According to r2SCAN meta-GGA, the Er_Zr defect in zircon-type ZrSiO4 has a distance between Er and its nearest neighbor O in the 0 charge state of 2.14 Å and an off-centre displacement of the Er atom at charge 0 of 0.10 Å.
At the DD-RSH-CAM level, In-site Er in bixbyite In₂O₃ (24d site, 6-fold O coordination, mean distance 2.19 Å) (remark: this charge state isn't settled) shows a distance between Er and its nearest neighbor O in the +2 charge state of 2.19 Å, an off-centre displacement of the Er atom at charge +2 of 0.19 Å, a distance between Er and its nearest neighbor O in the 0 charge state of 2.21 Å and an off-centre displacement of the Er atom at charge 0 of 0.01 Å.
According to DD-RSH-CAM, the Er_Hf defect in ordered Hf0.5Zr0.5O2 (P-1) (ordered alloy) has a distance between Er and its nearest neighbor O in the +1 charge state of 2.17 Å, an off-centre displacement of the Er atom at charge +1 of 0.18 Å, a distance between Er and its nearest neighbor O in the -1 charge state of 2.18 Å and an off-centre displacement of the Er atom at charge -1 of 0.04 Å.